At the optB88-vdW//rev-vdW-DF2 level, the reaction SiH4* → SiH3* + H* on Co/Si-terminated CoSi2(110) (remark: the same calculation in rev-vdW-DF2 missed its lab check; it probably has a faster way to split; no saddle, as the path falls straight to the products; a reactant or product has no intact minimum) shows a highest energy on the proposed pathway, relative to the vapour-phase reactant of -0.23 eV.